At the r2SCAN with HSE06 band edges level, Al-site Pt in ordered In0.5Al0.5P (P-4m2, No. 115) (remark: such peaks were too low in GaN) shows a photoluminescence peak energy for radiative recombination of a conduction-band electron with the defect in charge state 0 of 1.05 eV.
At the LC-ωPBE-D3(BJ)/SMD//B3LYP-D4 level, the aqueous-phase H2O2 oxidation of the Si(OH)3-SiH2OH cluster model of Si at its Si-Si bond (reactants plus 3 explicit H2O, etchant conc. 1 M, multistep oxidative route) (remark: this method missed its lab check) shows a G(reactant complex) − G(separated reactants) at 25 °C of 18.4 kJ/mol, a free energy of activation from the separated reactants to the first transition state at 25 °C (Si–O bond formation with 2 hydrogen transfers) of 78.2 kJ/mol, a free energy of intermediate 1 (adduct) at 25 °C with respect to the separated reactants of 71.9 kJ/mol, a ΔG of the second intermediate vs. separated reactants (adduct, 25 °C) of 58.0 kJ/mol, a Gibbs energy of the third transition state relative to the separated reactants (Si-O forms, Si-Si breaks, O-O breaks and 2 H transfers, 25 °C) of 120.6 kJ/mol and a free energy of the product complex with respect to the isolated reactants at 25 °C of -560.0 kJ/mol.
According to LAK on r2SCAN geometries, an O atom (bonded to 4 In; 2.60 Å from the defect) at interstitial H (charge +1; as a hydroxyl; nearest metals Zn at 2.3 Å, In at 2.6 Å, In at 2.7 Å, In at 2.7 Å and In at 2.8 Å) in amorphous In-Zn oxide (In:Zn = 2:1) (remark: such values missed their lab check; a learned potential made the glass; the structure isn't a minimum in HSE06) has a ¹⁷O quadrupole coupling C_Q (eQV_zz/h) of 2.89 MHz.
According to HSE06//r2SCAN+rVV10, the reaction HBr(g) → HBr(surface, split or whole) on initially bare 4H-SiC(11-20) after adsorption of 3.7 HBr per nm² (1.07 nm^2 surface supercell) (remark: r2SCAN+rVV10 missed its lab check on metals) has an average ΔE of reaction over the coverage range from zero to the present coverage of -3.29 eV and an average reaction energy from 0.9 per nm² to this coverage of -3.33 eV.
At the optB88-vdW//rev-vdW-DF2 level, SiCl4 adsorbed on Si-terminated CoSi2(111) precovered with 3.6 CO per nm² (1.12 nm² cell) (remark: the same calculation in rev-vdW-DF2 missed its lab check on clean surfaces) shows an adsorption energy E_ads (negative = bound) of -0.62 eV and a shift in adsorption energy vs. the clean surface (positive if weaker) of -0.11 eV.
At the RPBE//r2SCAN+rVV10 level, the reaction Zr-O-H* + TiCl4 → Zr-O-TiCl3* + HCl (next cycle's ligand exchange; following O-H* + ZrCl4 → O-ZrCl3* + HCl and then O-ZrCl3* + H2O → O-ZrCl2(OH)* + HCl and then O-ZrCl2(OH)* + H2O → O-ZrCl(OH)2* + HCl and then O-ZrCl(OH)2* + H2O → O-Zr(OH)3* + HCl; the grafted Zr is bonded to one O and one OH of the surface) on α-cristobalite SiO2(101) surface with 4.9 single silanol groups/nm² (slab area 1.63 nm² per cell) (remark: r2SCAN+rVV10 missed its lab check on barriers; other bonds change too) shows a barrier height ΔE‡ referenced to the adsorbed reactant state of 1.10 eV, an energy of the activated complex with the isolated reactants taken as zero of 0.77 eV, a back-reaction barrier from the surface-bound products of 0.19 eV and an overall barrier Eb (biggest climb from any state to a downstream state, up to and including desorption) of 1.10 eV.
According to r2SCAN, the As-B pair (As_N–B_Ga) in gallium nitride (charge +1, Cs symmetry, local vibrational mode: the 5th highest of 7, mainly a stretch of As-B, in a phonon gap) has a fractional contribution of the defect's boron atom to the kinetic energy of the mode of 0.35, a fractional contribution to the mode's kinetic energy from the larger contributor of 2 nitrogen atoms 1.58 Å from the defect's boron of 0.34, a mode kinetic energy fraction on N at 1.58 Å from the defect B atom (lower value of 2 such neighbors) of 0.08, a fraction of the mode's kinetic energy on one N atom 1.57 Å from the defect B atom of 0.06 and an angle of the mode eigenvector to the crystallographic c axis at the defect's boron atom of 56 °.
According to optB86b-vdW on r2SCAN geometries, Au migration by the vacancy mechanism in Nb4N3 (I4/mmm) (on Nb's site, paired with a vacancy of Nb, rich limits set by the pure elements or spontaneous vacancies, ignoring other compounds) (remark: the same calculation in r2SCAN missed its lab check; diffusion in real samples may be far faster) has an Ea for diffusion, equilibrium cv, Nb-rich of 5.10 eV and an Ea for diffusion, equilibrium cv, N-rich of 3.09 eV.
According to r2SCAN, diffusion of interstitial Cu in trimolybdenum silicide (Pm-3n, No. 223) has a Bader charge on Cu at the saddle point of -1.01 e, a μ(Cu) at the transition state of 0 μB, a relaxation volume at the saddle point of 19.0 Å^3, a shortest Cu-Si interatomic distance at the saddle point of 1.96 Å and a shortest Cu-Mo interatomic distance at the saddle point of 2.24 Å.
At the HSE06 ΔSCF on r2SCAN+rVV10 geometries level, a surface O atom (bonded to H and In, and to In of the adsorbate; 0.4 Å above the adsorbate-free surface's top heavy atom) beside intact adsorbed (3-dimethylaminopropyl)dimethylindium on amorphous InGaZnO4 bearing 6.9 OH groups per square nanometer (surface coverage 0.86 nm⁻²) (remark: its lab check passed, but had no case like this; one small patch, and a learned potential made the glass; the surface is metastable, as it has a lower form; partly dissociated, with a bond stretched by over 18%; a bond of the surface opens) shows an O 1s BE (vs. E_vac of the adsorbate-free surface, one-point calibration to experiment) of 536.19 eV and an O 1s binding energy shift relative to the substrate peak of 1.65 eV.
At the RPBE//rev-vdW-DF2 level, SiHOCH(CH3)2(ads) → CH3CH(CH3)O(ads) + SiH(ads) on mixed-terminated (Si/Ti) Ti5Si3(0001) (remark: the program warned about an electronic state; the barrier may be too low, as DFT didn't follow the whole path) shows an activation barrier relative to the adsorbed reactant of 0.28 eV.
At the PBEsol level, diffusion of the interstitial N along the coincidence interface of NiAl(110) with Si-terminated 3C-SiC(111) (10:14 coincidence cell, rotation angle 10.9°, SiC strained by 1.4% and -0.6%) (remark: the same calculation in r2SCAN missed its lab check; an idealized interface) shows a ΔE_seg (reference: same defect in bulk NiAl, negative = segregation favored) of -2.53 eV.